niobium carbide (NbC) in P6₃/mmc was studied in PW91, where its formation energy equals -0.51 eV/atom. Experimentally, NbC (Fm-3m) has a formation enthalpy of -138 kJ/mol (298 K).
Within PET-MAD-S 1.6 (machine-learned potential), tin nitride (Sn₃N₄) in P31c is found to have an elastic constant C44 of 44.00 GPa.
Within GLLB-SC, Zn₃SO₂ in Cmc2₁ (+1.5% (001) biaxial strain) is found to have a theoretical smallest direct gap of 2.659 eV.
Janus SnSSe in P3m1 (+1.2% (0001) biaxial strain) was studied in HSE06@PBE, where its theoretical smallest direct gap equals 1.651 eV.
Within MS2, HfZr2SiO8 in C2/m (-3% uniaxial strain along [100]) is found to have a volume of 11.2 Å³/atom.
MgCdAl₄O₈ in F-43m was studied in PBE0@PBE, where its theoretical smallest direct gap equals 6.030 eV.
Within DFT-LDA, Cd6S3SeTe2 in P3m1 is found to have a formation energy of -0.52 eV/atom.
WNb3Se7Te in P3m1 was studied in GFN1-xTB (tight binding), where its volume equals 17.7 Å³/atom.
Within rigid-ion Morse (force field), Mg2SnO4 in Pbam is found to have a shear modulus (Hill average) of 75.41 GPa, a Young's modulus (Hill average) of 192.7 GPa, an energy relative to the Imma structure of -9.72 meV/atom, a Poisson's ratio (Hill average) of 0.278, a longitudinal speed of sound in a polycrystal of 7.061 km/s and a transverse speed of sound in a polycrystal of 3.918 km/s. Experimentally, Mg2SnO4 (spinel, Fd-3m) has a longitudinal speed of sound of 6.83 km/s (polycrystal) and a transverse speed of sound of 3.91 km/s (polycrystal).
Within GGA-PBEsol, a sheet of Sn3SSe5 (+1% biaxial strain in its plane) (remark: doubtful) is found to have an electron affinity of 5.26 eV.
TbMnB4 in Pbam was studied in GGA-PBE, where its volume equals 9.7 Å³/atom.
Within GGA-PBEsol, CdZnS2 in P-4m2 (remark: doubtful: the k-mesh, or the interpolation on it, may be too coarse) is found to have a mean electronic relative permittivity of 6.326.